Task: estimate the transition-state theory on r2SCAN+rVV10 (no better than guessing on published processes) result for the initial uptake of Mo(CO)6 after the inhibitor bis(dimethylamino)dimethylsilane (100 Pa; a full layer wherever it stays) on bare W(110) versus amorphous Si3N4 with 4.3 NH2 and 4.3 NH per nm² (precursor at 10 Pa) (remark: this method missed its lab check on sticking probabilities; first steps on ideal surfaces, not a film's selectivity; one patch of a glass that a learned potential made; the slab has a lower form; this approach missed its lab check on selectivity; uptake on W(110) is rough).
Answer: log10 of the uptake rate ratio of W(110) to Si₃N₄ at 150 °C 8.7, log10 of the uptake rate ratio of W(110) to Si₃N₄ at 250 °C 6.7 and log10 of the uptake rate ratio of W(110) to Si₃N₄ at 350 °C 5.3